compound; space group; case; functional; static dielectric constant κ
GaGeO3; P-31m, trigonal; -2.4% uniaxial strain along [11-20]; r2SCAN; 9.0